Simulation summary

When AuPdCs₂Br₆ [I4/mmm] is calculated with r2SCAN+rVV10, the Fermi-level density of states g(E_F) in the presence of SOC is 0.17 per eV per atom.

When AgLu₃O₆ [P1̄] is calculated with r2SCAN meta-GGA, the splitting of the top two valence bands is 0.27 eV.

We ran r2SCAN meta-GGA on zinc selenite [Pnma] and found that its single-crystal elastic constant C44 is 54.7 GPa, its single-crystal elastic constant C55 is 46.9 GPa and its single-crystal elastic constant C66 is 45.5 GPa.

When NaScPuBr6 [P-31c] is calculated with r2SCAN+U, the principal component of the electric field gradient at the sodium site is -0.054 ×10²¹ V/m², the Na-site field-gradient asymmetry parameter is 0.98, the magnitude of C_Q(Na) is 0.136 MHz, the maximum sodium nuclear quadrupole resonance (NQR) frequency is 0.078 MHz, the principal component of the electric field gradient at the scandium site is 1.53 ×10²¹ V/m² and the Sc-site field-gradient asymmetry parameter is 0.50.

We ran r2SCAN meta-GGA on PtLaCaGe₂ [C2/m] and found that its ε″ (interband, 3 eV) is 10 and its ε″ (interband, 5 eV) is 8.0.

When Sr₄GeP₄ [P4₂/nmc] is calculated with r2SCAN+rVV10, the calculated E_g (direct) is 0.55 eV.

We ran r2SCAN meta-GGA on CaRu2Zn2C [P4/mmm] and found that its enthalpy of formation is -0.19 eV/atom.

We ran r2SCAN meta-GGA on AlRh₄Mg₂Si [P4/mmm] and found that its ε_1 at 633 nm is -0.84 and its imaginary relative permittivity (2nk) at 633 nm is 18.

We ran r2SCAN meta-GGA on Pt₆Ge₂Si [P6̄2m] and found that its electronic density of states at the Fermi level N(E_F) is 0.21 per eV per atom.

When Sr3InAlSi2 [Imm2] is calculated with r2SCAN meta-GGA, the ε″ (interband, 0.5 eV) is 6.0, the ε″ (interband, 0.75 eV) is 7.3, the ε″ (interband, 1 eV) is 11, the ε″ (interband, 1.25 eV) is 9.3, the ε″ (interband, 1.5 eV) is 8.2 and the ε″ (interband, 2 eV) is 12.

We ran r2SCAN meta-GGA on Mg2Rh4Ga3 [C2/m] and found that its bare Drude plasma energy is 4.63 eV, its minimum Drude plasma frequency over polarization directions is 2.63 eV, its lowest plasmon energy ħω_pl is 18.13 eV, its solar absorptance of an opaque sample is 44 %, its visible light transmittance of a 10 nm film is 26 % and its width of the hyperbolic frequency range is 0.00 eV.

We ran r2SCAN+rVV10 on RhTl₂LiCl₆ [P3̄m1] and found that its electron effective mass in the ab plane is 1.1 mₑ and its electron m* (∥ c) is 7.2 mₑ.